First-principles data

formula & theory & valence offset (film less substrate) [eV] & conduction offset (film less substrate) [eV] \\
\hline
monoclinic MgWO$_4$(010) on top of orthorhombic Si$_2$N$_2$O(010) & r2SCAN+rVV10 with HSE06 band edges & -2.29 & -4.13 \\
cubic NaI(100) on top of orthorhombic Cu$_2$ZnSiS$_4$(110) & r2SCAN+rVV10 with HSE06 band edges & -0.809 & 0.959 \\
cubic NaCl(100) on top of cubic CsAu(100) & r2SCAN+rVV10 with HSE06 band edges & -3.60 & 2.02 \\
Fm-3m K2SnCl6(110) on P42/mnm SnO2(110) & r2SCAN+rVV10 with HSE06 band edges & -0.282 & 0.561 \\
cubic RbF(100) on top of tetragonal Cu$_2$CdSnS$_4$(001) & r2SCAN+rVV10 with HSE06 band edges & -3.19 & 3.48 \\
Pnma SrCO3(100) on I41/a SrAu2O4(110), fit 2 & r2SCAN+rVV10 with HSE06 band edges & -1.01 & 2.26 \\
cubic NaI(110) on top of tetragonal AgGaTe$_2$(101) & r2SCAN+rVV10 with HSE06 band edges & -1.54 & 1.87 \\
cubic BaZrO$_3$(100) on top of rhombohedral CuCrO$_2$(1$\bar{1}$02) & r2SCAN+rVV10 with HSE06 band edges & -1.83 & -0.411 \\
tetragonal SnO$_2$(100) on top of cubic Si(111), coincidence cell 3 & r2SCAN+rVV10 with HSE06 band edges & -2.75 & -1.01 \\
F-43m AlSb(110) on F-43m ZrCoBi(110) & r2SCAN+rVV10 with HSE06 band edges & -0.357 & -0.0985 \\
R-3c Al2O3(0001) on R-3 Y6WO12(10-11) & r2SCAN+rVV10 with HSE06 band edges & -1.41 & 2.37 \\
cubic NaCl(100) on top of trigonal AgScSe$_2$(10$\bar{1}$2), coincidence cell 2 & r2SCAN+rVV10 with HSE06 band edges & -3.42 & 1.92 \\
cubic CaS(100) on top of cubic CdS(100), coincidence cell 2 & r2SCAN+rVV10 with HSE06 band edges & -0.367 & 0.919 \\
cubic LiF(100) on top of monoclinic La$_2$Si$_2$O$_7$(001) & r2SCAN+rVV10 with HSE06 band edges & -2.94 & 1.96 \\
I-42m Zr3GeO8(101) on P63/mmc BaNiO3(10-10) & r2SCAN+rVV10 with HSE06 band edges & 0.548 & 3.07 \\
Fm-3m PbSe(100) on P63mc MgTe(10-10), fit 2 & r2SCAN+rVV10 with HSE06 band edges & 0.578 & -2.22 \\